DFT results

- Y impurity at the Σ5 (310)[001] symmetric tilt grain boundary in face-centered cubic Cu, one solute atom per 0.81 nm²: DFT-r2SCAN (remark: this method missed its lab check) segregation energy from a substitutional site in bulk Cu (negative if bound) (most stable site) -2.26 eV